Computed values

Calculations on the reaction SiH2Cl2* → SiH2Cl* + Cl* on Si-terminated CoSi2(111) precovered with 5.4 Co per nm² (1.12 nm² cell) with harmonic transition-state theory on RPBE//rev-vdW-DF2 (remark: an adsorbed state may be short-lived; it may split as it lands; the barrier may be far too high, as the path may not begin at the reactant's lowest pose; the program warned about an electronic state) yield a log10 of the forward rate constant in s⁻¹ at 200 °C of -6.7, a log10 of the forward rate constant in s⁻¹ at 300 °C of -3.3 and a log10 of the forward rate constant in s⁻¹ at 400 °C of -0.9. With harmonic transition-state theory on rev-vdW-DF2, we obtain for the reaction Ir(C2H4)2(Cp)* → Ir(C2H4)2* + (Cp)* on Ir(111) precovered with 7.4 O per nm² (1.61 nm² cell) (remark: this method missed its lab check on clean surfaces' barriers; the barrier may be far too high, as the path may not begin at the reactant's lowest pose; any barrier to entering the layer is left out; DFT didn't follow the whole path; may be too fast, as any rise to the separated fragments isn't counted) a log10 of the reactive sticking coefficient at 300 °C, neglecting site blocking by the layer of -7.7. Calculations on the Ta–La complex (Ta(Hf)–La(Hf)) in HfO2 in Pca2_1 (charge -1, spin 1/2, about C1 symmetry, nucleus: Hf with 7 O at 2.03 to 2.27 Å, 3.43 Å from the atom with the most spin) with DD-PBE0 on HSE06 geometries (remark: hardly checked against measurements for such a metal; the electron may be partly the host's own; the isotropic part lacks core polarization) yield an isotropic component of the ¹⁷⁷Hf hyperfine tensor of 6.07 MHz and a ¹⁷⁷Hf dipolar HFC A_dip (A∥ = A_iso + 2A_dip) of 0.22 MHz. With optB88-vdW//rev-vdW-DF2, we obtain for SiHCl2 adsorbed on Ni/Si-terminated NiSi(111) precovered with 1.7 CH2CHCH2 per nm² (1.16 nm² cell) (remark: the same calculation in rev-vdW-DF2 missed its lab check on clean surfaces) a formation energy taking HCl(g), SiH4(g) and H2(g) as reference states of -2.85 eV and a change in adsorption energy relative to the clean surface (positive = weaker binding) of -0.09 eV.